DFT results

compound, space group, case, method, remark, result
InGaZnO4, P2/m, "vacancy–Li complex (V_In–Li_Zn), with its cations ordered, on the In site with 6 O neighbours at a mean 2.19 Å, net spin 3 μB at charge +1 and 2 μB at charge 0", HISS, the same atoms are lower as another defect; such values missed their lab check, emission width at 0 K (electron capture at charge +1) 0.56 eV
clean W(110) surface, -, "(cyclopentadienyl)tris(dimethylamido)hafnium adsorbed on a full inhibitor layer of butyl(dimethylamino)dimethylsilane (bound by SiMe2(nBu)(NMe2) → SiC8H20N* + ½ H2; 2.0 per nm²), less one molecule per cell,, 1.48 nm² cell, gas at 10 Pa", transition-state theory on r2SCAN+rVV10, not checked against measurements; it binds more strongly between the inhibitors; rates may be too high at low temperature; with estimated vibrations, "log10 of the equilibrium fractional coverage by the intact molecule, ignoring reactions (250 °C) -6.7"
gas-phase electron-impact dissociative ionization e + RuH2Cl2 → RuHCl2⁺ + H + 2e, -, -, B2GP-PLYP-D3(BJ)//ωB97X-D3(BJ), not checked against measurements, thermochemical threshold energy at 0 K 11.97 eV
polar orthorhombic Hf0.5Zr0.5O2 (space group 29) with a cation-site Ti fraction of 6.25%, -, "clamped to the polar phase's (111) plane at +2% biaxial strain, in its own lowest orientation, one quasi-random Hf15Zr15Ti2O64 cell", r2SCAN+rVV10, -, volume per cation site 34.03 Å³; mean in-plane stress (positive if tensile) 5.6 GPa
"Si dangling bond bonded to two Si atoms and one O atom near the SiO2/strained Si0.75Ge0.25(001) interface, Si0.75Ge0.25 at the in-plane lattice constant of Si", -, "0.7 Å into the Si0.75Ge0.25 from interface 2, total charge 0, reaction: Si-H + H′2 → Si-H′ + HH′", r2SCAN+rVV10 + transition-state theory with a kT/h prefactor, one path at one site in one model; the same calculation in HSE06 missed its lab check, log10 of the zero-point-corrected forward rate per second (at 125 °C) -4.8; log10 of the zero-point-corrected forward rate per second (at 400 °C) 2.7
electron-induced loss of a singly charged chlorine cation from gas-phase BiOCl leaving neutral BiO and 2 free electrons, -, -, ωB97M-V//ωB97X-D3(BJ), not checked against measurements, thermochemical threshold energy at 0 K 15.85 eV
the reaction CHCHCHC(CH)CHC* + O* → CCHCHC(CH)CHC* + OH* on Ru(0001), -, -, rev-vdW-DF2, not checked against measurements, reaction energy (each species adsorbed separately) 0.39 eV
bare α-Al2O3(0001), -, "ordered monolayer of the thiol C12H23F3S (R-SH → RS* + H*, R = 12,12,12-trifluorododecyl, H* on a surface anion), 3.41 molecules per nm², 2 per cell", rev-vdW-DF2, this kind of calculation missed its lab check; such tilts were far too large, mean tilt of the tails from the surface normal 52 degrees
beta-Si3N4, -, "vacancy–C complex (V_Si–C_Si), charge 0, spin 1, about C1 symmetry, nucleus: C with 3 N at 1.28 to 1.43 Å, part of the defect, 3.46 Å from the atom with the most spin", r2SCAN on HSE06 geometries, the ground state is unsure, net spin on the atom (in its Voronoi cell) -0.001 electrons
NiSi, Pnma, substitutional B (B_Ni) in the off-centre configuration, r²SCAN, not checked against measurements, "formation energy relative to that of B's most stable site (extreme Ni-rich limit, where a native defect costs no energy) 2.96 eV; formation energy relative to that of B's most stable site (extreme Si-rich limit, where a native defect costs no energy) 0.00 eV; formation energy relative to that of B's most stable site (chemical potentials midway between their two extremes) 0.85 eV"
2H-MoTe2, P6_3/mmc, substitutional Sn on the Te site, HSE, a charge may not be stable, lowest stable charge -2 e
monoclinic HfO2, P21/c, "N on O's site next to interstitial F, charge -1, spin 1/2, on the O site with 3 Hf at a mean 2.08 Å, about C1 symmetry, nucleus: Hf with 7 O at 2.05 to 2.31 Å and 1 F at 2.20 Å, 4.19 Å from the atom with the most spin", r2SCAN on HSE06 geometries, this charge is never the stable one, net spin on the atom (in its Voronoi cell) 0.005 electrons
CHOH(ads) → CH(ads) + OH(ads) on Ir(211), -, -, r2SCAN+rVV10//rev-vdW-DF2, the same calculation in rev-vdW-DF2 missed its lab check, activation barrier from the adsorbed reactant 0.82 eV
"ZrCp(NMe2)3 adsorbed on hydroxylated anatase TiO2(001), with 4.7 terminal OH per nm²", -, "coverage 0.78 per nm², reacted: ZrC11H24N3 (with H from the surface, on O)", ωB97M-V//r2SCAN+rVV10, not checked against measurements; the real surface's reconstruction is left out; other products may be lower, reactive adsorption energy from the gas (negative if exothermic) -2.25 eV
CH2-bridged OSG (SiCOH) with CH2 at 25% of the bridging sites (modeled as Si32C16O48H32), -, "one Xe atom, at one cell's bottleneck, in a ring of 11 Si, 3 C and 8 O atoms, centred 1.23 Å from the nearest atom of the undisturbed glass, closest contact Xe to H 2.44 Å", rev-vdW-DF2 on r2SCAN+rVV10 geometries, not checked against measurements; the glass is a bond-switching model, "barrier to permeation (highest point of the easiest path through the glass, relative to the free gas) 2.31 eV; barrier to diffusion (highest point of the easiest path through the glass, relative to the lowest site) 2.71 eV"
gas-phase dissociative ionization e⁻ + HfCpH2 → HfH2 + Cp⁺ + 2 e⁻, -, -, r2SCAN-D4//ωB97X-D3(BJ), not checked against measurements, thermochemical threshold energy at 0 K 12.91 eV